crystal, space group, system, method, result
CrNbCSi, R3m, at 4.5 gigapascals, LAK, N(E) within ~0.2 eV of EF 0.377 states/eV per atom; mean Fermi velocity ⟨vF⟩ 4.967 10⁵ m/s; spin polarization ratio near the Fermi energy -11.67 %; maximum atom-resolved spin moment 2.147 Bohr magnetons
CsCl-type ScAg, -, -, DFT-PBE, N(E) within ~0.2 eV of EF 0.826 states/eV per atom; mean Fermi velocity ⟨vF⟩ 4.464 10⁵ m/s